Calculated properties

mBEEF predicts that MgHfZnGa [Pmmm] (+0.75% biaxial strain in the (010) plane) has a density of states within about 0.2 eV of the Fermi level of 0.335 states/eV per atom, a mean Fermi velocity of 6.440 10⁵ m/s, an energy relative to the unstrained cell of 1.578 meV/atom and a mean in-plane stress, positive in tension of 1.412 GPa. LDA predicts that MgHfCoGa [F-43m] (cell parameters taken from MgHfRhGa) has a density of states within about 0.2 eV of the Fermi level of 0.643 states/eV per atom, a mean Fermi velocity of 3.069 10⁵ m/s and a largest spin moment on one atom of 0.000 μB. rVV10 predicts that NiPSe3 [C2/m] ((001) in-plane biaxial strain of +2.4%) (remark: not the ground state) has a density of states within about 0.2 eV of the Fermi level of 0.490 states/eV per atom, a spin polarisation near the Fermi level of 18.00 %, a largest spin moment on one atom of 1.061 μB, an energy relative to the unstrained cell of 10.06 meV/atom and a mean in-plane stress, positive in tension of 2.958 GPa. r²SCAN+rVV10 gives ZrTe2 [R-3m] (uniaxially strained by -2.4% along [11-20]) a density of states within about 0.2 eV of the Fermi level of 0.241 states/eV per atom and a mean Fermi velocity of 4.737 10⁵ m/s. AM05 predicts that Pt6In2N [Fm-3m] has a density of states within about 0.2 eV of the Fermi level of 0.652 states/eV per atom. r2SCAN predicts that SrCa2Au3 [P4/mmm] has a density of states within about 0.2 eV of the Fermi level of 0.649 states/eV per atom, a Drude plasma energy (mean over directions) of 5.902 eV, a Drude plasma energy (in the basal plane) of 6.147 eV, a Drude plasma energy (along c) of 5.377 eV, a resistivity times mean free path, ρλ (mean over directions) of 10.70 10⁻¹⁶ Ω m² and a resistivity times mean free path, ρλ (in the basal plane) of 10.07 10⁻¹⁶ Ω m². r²SCAN+SOC gives MAX-phase Zr2InN (uniaxially strained by +0.75% along [0001]) a density of states within about 0.2 eV of the Fermi level of 0.400 states/eV per atom, an energy relative to the unstrained cell of 0.553 meV/atom and a uniaxial stress, positive in tension of 1.319 GPa. HSEsol predicts that CrIr3 [Pm-3m] has a density of states within about 0.2 eV of the Fermi level of 0.513 states/eV per atom, a spin polarisation near the Fermi level of 41.66 % and a largest spin moment on one atom of 2.866 μB.